DFT results

PBEsol ΔSCF on r²SCAN+rVV10 geometries run on Si(100)-(2×1) with two H atoms per dimer, one at each end, surface Si atom (bonded to 3 Si, and to Hf of the adsorbate; 0.2 Å above the adsorbate-free surface's top heavy atom) beside the adsorbed product of the step Si-H* + Hf(NEtMe)4 → Si-Hf(NEtMe)3* + HNEtMe, coverage 0.85 per nm² (remark: its lab check passed, but had no case like this; the product may have lower forms) finished: Si 2p3/2 binding energy (referenced to the vacuum level of the adsorbate-free surface, calibrated to one measured line) = 103.69 eV, binding energy offset of the silicon 2p3/2 photoemission peak from the substrate's own peak = -0.30 eV